polar orthorhombic (Pca21) ZrO2 with Sn on 3.12% of the cation sites and uncompensated vacancies on 1.56% of the O sites (stress-free, one quasi-random Zr31SnO63 cell, uniform polarization reversal through the tetragonal structure) was studied in LDA (remark: the same calculation in r2SCAN+rVV10 missed its lab check; real films switch at far lower fields), where its intrinsic coercive field from the path's steepest slope (forward) equals 8.6 MV/cm and its intrinsic coercive field from the path's steepest slope (backward) equals 6.8 MV/cm.